Simulation summary

| compound | theory | remark | result |
|---|---|---|---|
| V3Si on Si(110), with segregated Ge | r2SCAN meta-GGA | - | specific interface energy γ_i 0.78 J m-2 |
| PtSe2/SnSb2Te4 bilayer | HSE06 with r2SCAN's spin-orbit shift | - | calculated band gap E_g of the bottom layer 0.585 eV; calculated band gap E_g of the top layer 1.741 eV |
| P-31m Ta2N(11-2-1) on R3m GeTe(11-20) | r2SCAN+rVV10 with HSE06 band edges | this method failed a lab check: a barrier's change between two metals on one substrate | n-type Schottky barrier 0.58 eV |
| cubic InAs(110)/tetragonal CdZnTe2(100) [zincblende (110)] heterojunction, fit 2 | r2SCAN+rVV10 with dielectric-dependent hybrid r2SCAN band edges | not checked against measurements | VBM of the film relative to the substrate 0.18 eV; CBM of the film relative to the substrate -1.34 eV |
| film of rhombohedral MoB2(10-14) on hexagonal AuSn(10-10) | r2SCAN+rVV10 | - | work of separation per unit area 1.86 J m-2; shortest distance across the interface 2.17 Å; contact potential difference Φ(film) − Φ(substrate) 0.35 eV |
| amorphous Zn0.8Si0.2O0.73N0.31 on GaN | dielectric-dependent PBE0 | a learned potential made the glass | calculated band-gap energy of the gate insulator 3.339 eV |
| crystalline NbZr on amorphous HfO2 with 4.5 O/nm² between them | r2SCAN meta-GGA | a learned potential made the glass; this method failed its lab check | metal gate effective work function 3.655 eV |
| film of orthorhombic FeP2(010) on monoclinic Y2Si2O7(110) | r2SCAN+rVV10 | - | work of separation per unit area 0.88 J m-2; shortest distance across the interface 1.66 Å; dipole potential step across the interface 0.98 eV |
| Y2C on a β-Ga2O3(001) substrate | r2SCAN with HSE06 band edges | this method failed its lab check | n-type Schottky barrier 0.22 eV; p-type Schottky barrier 3.97 eV |
| CuZn(110)/Ti-ended CaTiO3(010) | r2SCAN+rVV10 with HSE06 band edges | - | n-type Schottky barrier 0.43 eV |
| R-3c PrAlO3(10-14) on F-43m AlP(110) | r2SCAN+rVV10 with HSE06 band edges | 4f levels left out | VBM of the film relative to the substrate -3.30 eV; CBM of the film relative to the substrate -0.12 eV |
| InSe(0001) (P-6m2)/monoclinic As2Te3(100) heterojunction | r2SCAN+rVV10 with HSE06 band edges | - | VBM of the film relative to the substrate -0.69 eV; CBM of the film relative to the substrate -0.26 eV |
| ZrSi2-type HfGe2(010)/anti-PbCl2-type Cs2S(100) interface | r2SCAN+rVV10 with HSE06 band edges | this method failed a lab check: a barrier's change between two metals on one substrate | n-type Schottky barrier 2.80 eV; p-type Schottky barrier 0.42 eV |
| film of cubic ScB12(111) on orthorhombic RuB2(100) | r2SCAN+rVV10 | - | work of separation per unit area 4.34 J m-2; shortest distance across the interface 1.77 Å; contact potential difference Φ(film) − Φ(substrate) 0.68 eV |
| orthorhombic ZnGeN2(100)/hexagonal GaN(10-10) heterojunction | r2SCAN+rVV10 with HSE06 band edges | this method missed its lab check | CBM of the film relative to the substrate -0.02 eV |
| CaAg on a GaN(0001) substrate | r2SCAN meta-GGA | - | specific interface energy γ_i 1.09 J m-2 |
| film of amorphous Zr0.7Zn0.3O1.7 on 4H-SiC | r2SCAN meta-GGA | a learned potential made the glass | insulator density 5.289 g/cm3; optical dielectric constant of the insulator 4.337 |
| Er on a ZnS(110) substrate | r2SCAN meta-GGA | - | specific interface energy γ_i -4.53 J m-2 |
| C2/c Cu6Sn5(100) on Fm-3m NaBr(110) | r2SCAN+rVV10 | - | shortest distance across the interface 2.54 Å; dipole potential step across the interface 0.99 eV |
| IrGa on a c-BN(001) substrate | r2SCAN with HSE06 band edges | this method failed its lab check | n-type Schottky barrier 3.38 eV; p-type Schottky barrier 2.40 eV |
| In0.9375Ga0.0625As0.5625P0.4375–InAs0.0625P0.9375 heterointerface on a (001) GaSb substrate | HSE06+SOC | - | CBM of the second layer relative to the first layer 0.237 eV; VBM of the first layer relative to the second layer 0.136 eV; calculated band gap E_g of the first layer 0.527 eV; calculated band gap E_g of the second layer 0.901 eV |
| film of zircon-type YVO4(100) on rhombohedral RbNdS2(0001) | r2SCAN+rVV10 | - | work of separation per unit area 0.25 J m-2; shortest distance across the interface 2.89 Å; dipole potential step across the interface 2.35 eV |
| film of orthorhombic GeSe(001) on cubic KCl(110) | r2SCAN+rVV10 | - | work of separation per unit area 0.18 J m-2; shortest distance across the interface 2.80 Å; dipole potential step across the interface 0.81 eV |
| amorphous Al2O3 with a largely disordered Au3Cr metal gate, with 7 interfacial O atoms per nm² | r2SCAN meta-GGA | a learned potential made the glass | metal work function after separation from the dielectric 5.588 eV |
| In0.25Ga0.75P–GaAs heterointerface on a (001) GaAs substrate | HSE06+SOC | - | CBM of the second layer relative to the first layer -0.250 eV; VBM of the first layer relative to the second layer -0.365 eV; calculated band gap E_g of the first layer 1.919 eV; calculated band gap E_g of the second layer 1.304 eV |
| film of cubic LaPd3(111) on corundum-type Mg4Nb2O9(0001) | r2SCAN+rVV10 | this method failed a lab check: work of separation | work of separation per unit area 1.26 J m-2 |
| monolayer WSSe (Se side down) on Ta(110) | r2SCAN+rVV10 with HSE06 band edges | this method failed a lab check: a barrier's change between two contacts, against spectra | n-type Schottky barrier 0.943 eV; p-type Schottky barrier 0.987 eV |
| amorphous HfO2 with a crystalline Nb3TiC4 metal gate, with 4.5 interfacial O atoms per nm² | r2SCAN with HSE06 band edges | a learned potential made the glass; doubtful | p-type Schottky barrier 4.079 eV |
| bilayer CrPS3 | r2SCAN+rVV10 | this method failed a lab check: work of separation | separation energy per unit area 0.265 J m-2 |
| PdH on O-terminated diamond(111) | r2SCAN meta-GGA | - | specific interface energy γ_i -3.77 J m-2 |
| SrSi on 4H-SiC(0001) | r2SCAN with HSE06 band edges | this method failed its lab check | n-type Schottky barrier 0.74 eV; p-type Schottky barrier 2.39 eV |
| YIn3 on a 6H-SiC(0001) substrate | r2SCAN meta-GGA | - | specific interface energy γ_i 1.23 J m-2 |